La$_{5}$YAg$_{4}$ (#123) by PET-MAD-S 1.6 (machine-learned potential) => E$_{f}$ -0.2 eV per atom
Nb$_{2}$BAs (#194), Sn-on-As substitution (Sn$_\text{As}$), 1 in 8 by r2SCAN+SOC => mean density of states in a window of roughly ±0.4 eV centred on E$_{F}$ 0.312 states/eV per atom
TiZnGa (#187), neutral Ga-on-Zn antisite (Ga$_\text{Zn}$), 36-atom cell by r2SCAN+SOC => mean density of states in a window of roughly ±0.4 eV centred on E$_{F}$ 0.430 states/eV per atom
Ca2CuFeO3S (P4/nmm) by DFT (PBEsol) (remark: doubtful: a reported test of magnetic order or of stability may not show what is said of it) => total magnetic moment per atom 0.5 μ_B/atom
ordered CaGa$_{0.5}$Al$_{0.5}$ (#63), Pb-on-Ga substitution (Pb$_\text{Ga}$), 1 in 8 by r2SCAN+SOC => substitution energy 0.0 eV
Cd$_{2}$Hg$_{3}$ZnS$_{6}$ (#156), Cl-on-S substitution (Cl$_\text{S}$) (site 5 of 6), 1 in 24 by DFT (LDA) (remark: doubtful: it includes the strain energy of another functional's geometry) => substitution energy 0.1 eV
ordered Mo$_{0.125}$W$_{0.875}$N (#44) by BEEF-vdW (remark: doubtful: it includes the strain energy of another functional's geometry) => E$_{f}$ -0.1 eV per atom
Mg$_{3}$MoN$_{4}$ (#31) by optB88-vdW => calculated widest gap in the density of states around E$_{F}$ 3.045 eV, calculated energy gap between occupied and unoccupied states 3.045 eV
CrPt$_{7}$ (#225) by rev-vdW-DF2 => mean density of states in a window of roughly ±0.4 eV centred on E$_{F}$ 1.329 states/eV per atom, spin polarization P close to the Fermi level 24.22 %, maximum local spin moment 3.047 Bohr magnetons
YIrSi(010) surface (#62), 6.3 Å film by DFT (PBEsol) => surface formation energy 2.0 J m⁻²
Sc4AsTe3 (I4/mmm), (100) surface, 11.4 Å film by DFT (PBEsol) => mean density of states in a window of roughly ±0.2 eV centred on E$_{F}$ 0.704 states/eV per atom
MoRu$_{2}$Si (#123) by DFT (r2SCAN) => lattice parameter along the a axis 2.859 Å, lattice constant c 6.565 Å
Sr2SnS3 (C2/c), (001) surface, 11.9 Å film by hybrid DFT (HSE06) => E$_{vac}$ − E$_{CBM}$ 1.4 eV
Mg$_{2}$Rh$_{2}$Al (#127), Pb-on-Mg substitution (Pb$_\text{Mg}$), 1 in 12 by hybrid DFT (HSE06) => mean density of states in a window of roughly ±0.4 eV centred on E$_{F}$ 0.235 states/eV per atom
Ti3Ga2N (P4132), neutral Ga vacancy, 24-atom cell, from the pure elements by hybrid DFT (HSE06) (remark: doubtful: it includes the strain energy of another functional's geometry) => E$_{form}$ 2.7 eV
SnSb$_{2}$Te$_{4}$ (#166), Ag-on-Sb substitution (Ag$_\text{Sb}$), 1 in 8 by hybrid DFT (HSE06) (remark: doubtful: it includes the strain energy of another functional's geometry) => substitution energy 0.5 eV